DFT results

Within rev-vdW-DF2, GaS multilayer (N = 4) with stacking sequence (AbbA)(BccB)(AbbA)(BaaB) (registry given bottom first, anions in caps) (remark: not checked against measurements) is found to have a site-averaged electrostatic potential difference φ_2 − φ_1 (layers indexed bottom to top) of -8.8 mV, a site-averaged electrostatic potential difference φ_3 − φ_2 (layers indexed bottom to top) of 16.8 mV and a site-averaged electrostatic potential difference φ_4 − φ_3 (layers indexed bottom to top) of -7.0 mV.
a 6-layer stack of WSe2 in AbA BcB CaC AbA CaC AbA stacking (sites lettered from the bottom, anions in capitals) was studied in HSE06 on r2SCAN+rVV10 geometries (remark: not checked against measurements), where its site-averaged electrostatic potential difference φ_2 − φ_1 (layers indexed bottom to top) equals -37.1 mV, its site-averaged electrostatic potential difference φ_3 − φ_2 (layers indexed bottom to top) equals -45.9 mV, its site-averaged electrostatic potential difference φ_4 − φ_3 (layers indexed bottom to top) equals -45.0 mV, its site-averaged electrostatic potential difference φ_5 − φ_4 (layers indexed bottom to top) equals 43.9 mV and its site-averaged electrostatic potential difference φ_6 − φ_5 (layers indexed bottom to top) equals -51.5 mV.
a 6-layer stack of BN in Ab Bc Ab Ca Bc Ca stacking (sites lettered from the bottom, anions in capitals) was studied in optB86b-vdW (remark: not checked against measurements), where its site-averaged electrostatic potential difference φ_2 − φ_1 (layers indexed bottom to top) equals 157.0 mV, its site-averaged electrostatic potential difference φ_3 − φ_2 (layers indexed bottom to top) equals -138.7 mV, its site-averaged electrostatic potential difference φ_4 − φ_3 (layers indexed bottom to top) equals -146.5 mV, its site-averaged electrostatic potential difference φ_5 − φ_4 (layers indexed bottom to top) equals -141.8 mV and its site-averaged electrostatic potential difference φ_6 − φ_5 (layers indexed bottom to top) equals 112.5 mV.
Within r2SCAN+rVV10, 6-layer WS<sub>2</sub> with stacking order AbA-CaC-AbA-BcB-CaC-AbA (registry given bottom first, anions in caps) (remark: not checked against measurements) is found to have a site-averaged electrostatic potential difference φ_2 − φ_1 (layers indexed bottom to top) of 60.3 mV, an interlayer charge transfer (electrons moving from layer 1 up to layer 2) of -1.72 ×10¹² cm⁻², a site-averaged electrostatic potential difference φ_3 − φ_2 (layers indexed bottom to top) of -54.5 mV, an interlayer charge transfer (electrons moving from layer 2 up to layer 3) of 1.71 ×10¹² cm⁻², a site-averaged electrostatic potential difference φ_4 − φ_3 (layers indexed bottom to top) of -55.2 mV and an interlayer charge transfer (electrons moving from layer 3 up to layer 4) of 1.70 ×10¹² cm⁻².